formula  symmetry  functional  magnetisation μ_0M [T]
CeYH2I4  P-6m2  r2SCAN+rVV10  0.052
Tutton salt K2Ni(SeO4)2·6H2O  -  r2SCAN+U  0.069